DFT results

Compound & Case & Functional & Remark & Result \\
\hline
unsupported 5-cation-layer (111) slab cleaved from ferroelectric o-Hf0.5Zr0.5O2 (Pca21) & polar axis c, Hf and Zr in alternate planes, at -3% biaxial strain, with 1 × (OH⁻ added on the positive face and H⁺ added on the negative face) per 43 Å² cell & r2SCAN on r2SCAN+rVV10 geometries & not checked against measurements; rough, as the bare film leaves this phase & formation energy per pair of surface charges from the clean film and H2O (negative when energetically favoured) -1.514 eV \\
a free-standing (110) film of 6 cation layers cut from tetragonal (P42/nmc) HfO2 & indexed on a 3.6 × 3.6 × 5.2 Å cell, with 2 × (O replaced by 2 F) on each face per 26 Å² cell & one-shot HSE06 on r2SCAN+rVV10 orbitals and geometries & not checked against measurements; it may have no barrier to the lower form; the bare film was held to its symmetry; only metastable & total-energy change per oxygen atom of the bare film replaced by 2 F, with uptake of HF and release of H2O (exothermic if negative) -2.657 eV; change in ionization potential relative to the bare film (from the bulk VBM, averaged over both surfaces) 0.00 eV \\
unsupported 8-cation-layer (001) slab cleaved from ferroelectric o-ZrO2 (Pca21) & polar axis: c, cell area: 27 Å², adsorbed H2O: 2 per face, H⁺ moved from positive to negative face: 1 & HSE06 on r2SCAN+rVV10 geometries & not checked against measurements; rough, as the bare film leaves this phase & E_ads(H2O) per cell vs. the bare slab (negative = favourable) -4.781 eV \\